{"formula": "bare Si(001)-2×1 surface", "case": "reaction GeH4(g) → GeH3* + H* (dissociative adsorption) at the two atoms of one dimer (bare Ge and bare Ge), 2.36 nm² surface cell", "xc": "RPBE//r2SCAN+rVV10", "remark": "not checked against measurements", "binding energy before reaction (negative if bound) [eV]": 0.11, "E_rxn (product vs. separated reactants) [eV]": -1.07}